Computed values

CsTbGeBr6 in P312 was studied in r²SCAN+rVV10, where its electron density of states mass equals 2.5 m_e, its effective density of conduction states at 300 K equals 9.7e+19 per cm³, its distance to the next conduction band equals 0.23 eV, its hole mass equals 18 m_e, its hole density of states mass equals 15 m_e and its effective density of valence states at 300 K equals 1.4e+21 per cm³.
C13H17NO4S in P21 was studied in r²SCAN+rVV10, where its electron density of states mass equals 12 m_e, its effective density of conduction states at 300 K equals 1.1e+21 per cm³, its distance to the next conduction band equals 0.00 eV, its hole mass equals 30 m_e, its hole density of states mass equals 13 m_e and its effective density of valence states at 300 K equals 1.1e+21 per cm³.
Within r²SCAN+rVV10, K3Y3PaS8 in R-3m is found to have an electron density of states mass of 0.53 m_e, an effective density of conduction states at 300 K of 9.6e+18 per cm³, a distance to the next conduction band of its spin of 0.14 eV, a distance to the conduction bottom of the other spin of 0.09 eV, a hole density of states mass of 11 m_e and an effective density of valence states at 300 K of 8.8e+20 per cm³.
FrY5S8 in C2/m was studied in r²SCAN+rVV10, where its electron density of states mass equals 0.98 m_e, its effective density of conduction states at 300 K equals 2.4e+19 per cm³, its distance to the next conduction band equals 0.36 eV, its hole mass equals 1.6 m_e, its hole density of states mass equals 2.9 m_e and its effective density of valence states at 300 K equals 1.3e+20 per cm³.
Within DFT-r2SCAN, InNbF6 in R-3m is found to have an electron density of states mass of 12 m_e, an effective density of conduction states at 300 K of 1.1e+21 per cm³, a distance to the next conduction band of 0.00 eV, a hole mass of 2.2 m_e, a hole density of states mass of 5.5 m_e and an effective density of valence states at 300 K of 3.3e+20 per cm³.
K5AgO2Te in P4/mmm was studied in r²SCAN+rVV10, where its electron density of states mass equals 1.8 m_e, its effective density of conduction states at 300 K equals 6.3e+19 per cm³, its distance to the next conduction band equals 1.75 eV, its hole mass equals 3.2 m_e, its hole density of states mass equals 5.4 m_e and its effective density of valence states at 300 K equals 3.2e+20 per cm³.
Within r²SCAN+rVV10, Ba2Ca2BiSbS in I4mm is found to have an electron density of states mass of 0.33 m_e, an effective density of conduction states at 300 K of 4.8e+18 per cm³, a distance to the next conduction band of 0.70 eV, a hole mass of 0.45 m_e, a hole density of states mass of 1.5 m_e and an effective density of valence states at 300 K of 4.8e+19 per cm³.
Within r²SCAN+rVV10, Rb2NdErTe4 in P2/m is found to have an electron density of states mass of 1.0 m_e, an effective density of conduction states at 300 K of 2.5e+19 per cm³, a distance to the next conduction band of 0.03 eV, a hole mass of 0.53 m_e, a hole density of states mass of 1.0 m_e and an effective density of valence states at 300 K of 2.7e+19 per cm³.